CaAg4Au4 (I4/mmm) / r²SCAN / imaginary dielectric function ε$_{2}$ (interband only) at 0.5 eV: 68 / imaginary dielectric function ε$_{2}$ (interband only) at 0.75 eV: 36 / imaginary dielectric function ε$_{2}$ (interband only) at 1 eV: 25 / imaginary dielectric function ε$_{2}$ (interband only) at 1.25 eV: 20 / imaginary dielectric function ε$_{2}$ (interband only) at 1.5 eV: 14 / imaginary dielectric function ε$_{2}$ (interband only) at 2 eV: 8.9
ThTe (Pm-3m) / r²SCAN+rVV10 / imaginary dielectric function ε$_{2}$ (interband only) at 3 eV: 4.9 / imaginary dielectric function ε$_{2}$ (interband only) at 5 eV: 9.2
MoCaB$_{4}$ (P6/mmm) / r²SCAN / imaginary dielectric function ε$_{2}$ (interband only) at 0.5 eV: 44 / imaginary dielectric function ε$_{2}$ (interband only) at 0.75 eV: 41 / imaginary dielectric function ε$_{2}$ (interband only) at 1 eV: 33 / imaginary dielectric function ε$_{2}$ (interband only) at 1.25 eV: 26 / imaginary dielectric function ε$_{2}$ (interband only) at 1.5 eV: 18 / imaginary dielectric function ε$_{2}$ (interband only) at 2 eV: 13
Sn$_{2}$Sc$_{2}$BaO (P4/mmm) / r²SCAN / imaginary dielectric function ε$_{2}$ (interband only) at 3 eV: 9.1 / imaginary dielectric function ε$_{2}$ (interband only) at 5 eV: 8.7
Zr$_{2}$ScP$_{2}$ (P4/mbm) / r²SCAN / imaginary dielectric function ε$_{2}$ (interband only) at 3 eV: 15 / imaginary dielectric function ε$_{2}$ (interband only) at 5 eV: 11
Al$_{3}$Pt$_{2}$La (C2/m) / r²SCAN / imaginary dielectric function ε$_{2}$ (interband only) at 0.5 eV: 87 / imaginary dielectric function ε$_{2}$ (interband only) at 0.75 eV: 64 / imaginary dielectric function ε$_{2}$ (interband only) at 1 eV: 42 / imaginary dielectric function ε$_{2}$ (interband only) at 1.25 eV: 27 / imaginary dielectric function ε$_{2}$ (interband only) at 1.5 eV: 20 / imaginary dielectric function ε$_{2}$ (interband only) at 2 eV: 12
Pd$_{2}$CaP$_{2}$ (I4/mmm) / r²SCAN / imaginary dielectric function ε$_{2}$ (interband only) at 3 eV: 6.6 / imaginary dielectric function ε$_{2}$ (interband only) at 5 eV: 6.5
Bi$_{3}$Pd$_{2}$Ca$_{2}$ (C2/m) / r²SCAN+rVV10 / imaginary dielectric function ε$_{2}$ (interband only) at 3 eV: 11 / imaginary dielectric function ε$_{2}$ (interband only) at 5 eV: 6.7
Cu$_{2}$Eu$_{2}$CaO$_{6}$ (C2/c) / r²SCAN+U / imaginary dielectric function ε$_{2}$ (interband only) at 0.5 eV: 13 / imaginary dielectric function ε$_{2}$ (interband only) at 0.75 eV: 4.5 / imaginary dielectric function ε$_{2}$ (interband only) at 1 eV: 3.6 / imaginary dielectric function ε$_{2}$ (interband only) at 1.25 eV: 2.0 / imaginary dielectric function ε$_{2}$ (interband only) at 1.5 eV: 0.70 / imaginary dielectric function ε$_{2}$ (interband only) at 2 eV: 0.38
MnCo2ZnN (P4/mmm) / r²SCAN / imaginary dielectric function ε$_{2}$ (interband only) at 0.5 eV: 27 / imaginary dielectric function ε$_{2}$ (interband only) at 0.75 eV: 31 / imaginary dielectric function ε$_{2}$ (interband only) at 1 eV: 24 / imaginary dielectric function ε$_{2}$ (interband only) at 1.25 eV: 17 / imaginary dielectric function ε$_{2}$ (interband only) at 1.5 eV: 15 / imaginary dielectric function ε$_{2}$ (interband only) at 2 eV: 15
ZnPt$_{3}$Sr$_{4}$ (Pmm2) / r²SCAN / imaginary dielectric function ε$_{2}$ (interband only) at 0.5 eV: 25 / imaginary dielectric function ε$_{2}$ (interband only) at 0.75 eV: 22 / imaginary dielectric function ε$_{2}$ (interband only) at 1 eV: 17 / imaginary dielectric function ε$_{2}$ (interband only) at 1.25 eV: 13 / imaginary dielectric function ε$_{2}$ (interband only) at 1.5 eV: 13 / imaginary dielectric function ε$_{2}$ (interband only) at 2 eV: 14
ZnCu$_{5}$Si (Cmcm) / r²SCAN / imaginary dielectric function ε$_{2}$ (interband only) at 0.5 eV: 43 / imaginary dielectric function ε$_{2}$ (interband only) at 0.75 eV: 30 / imaginary dielectric function ε$_{2}$ (interband only) at 1 eV: 46 / imaginary dielectric function ε$_{2}$ (interband only) at 1.25 eV: 37 / imaginary dielectric function ε$_{2}$ (interband only) at 1.5 eV: 26 / imaginary dielectric function ε$_{2}$ (interband only) at 2 eV: 22
MgAu2Zn2 (I4/mmm) / r²SCAN / imaginary dielectric function ε$_{2}$ (interband only) at 0.5 eV: 37 / imaginary dielectric function ε$_{2}$ (interband only) at 0.75 eV: 37 / imaginary dielectric function ε$_{2}$ (interband only) at 1 eV: 58 / imaginary dielectric function ε$_{2}$ (interband only) at 1.25 eV: 44 / imaginary dielectric function ε$_{2}$ (interband only) at 1.5 eV: 27 / imaginary dielectric function ε$_{2}$ (interband only) at 2 eV: 14
SnLa (Cmcm) / r²SCAN / imaginary dielectric function ε$_{2}$ (interband only) at 3 eV: 14 / imaginary dielectric function ε$_{2}$ (interband only) at 5 eV: 10
Zn$_{9}$Au$_{2}$Sc$_{3}$ (Immm) / r²SCAN / imaginary dielectric function ε$_{2}$ (interband only) at 0.5 eV: 85 / imaginary dielectric function ε$_{2}$ (interband only) at 0.75 eV: 54 / imaginary dielectric function ε$_{2}$ (interband only) at 1 eV: 42 / imaginary dielectric function ε$_{2}$ (interband only) at 1.25 eV: 39 / imaginary dielectric function ε$_{2}$ (interband only) at 1.5 eV: 23 / imaginary dielectric function ε$_{2}$ (interband only) at 2 eV: 12
ThNiI (C2/m) / r²SCAN+rVV10 / imaginary dielectric function ε$_{2}$ (interband only) at 3 eV: 9.3 / imaginary dielectric function ε$_{2}$ (interband only) at 5 eV: 7.1